DFT results

When Ba2HfVO6 [I4/mmm] is calculated with r²SCAN+U, the energy above the convex hull is 45 meV per atom, the volumetric mass density is 7.44 g/cm^3 and the formation energy per atom including spin-orbit coupling is -3.303 eV/atom.